Computed values

Within HSEsol, Zr2Rh2InGa (space group Amm2) (remark: doubtful: it includes the strain energy of another functional's geometry) is found to have a mixing energy relative to ZrRhGa and ZrRhIn in the P-6m2 structure of 24.79 meV atom⁻¹. Zr4Rh4In3Ga (space group Imm2, No. 44) was studied in DFT (LDA) (remark: doubtful: it includes the strain energy of another functional's geometry), where its mixing energy relative to ZrRhGa and ZrRhIn in the P-6m2 structure equals 9.510 meV atom⁻¹.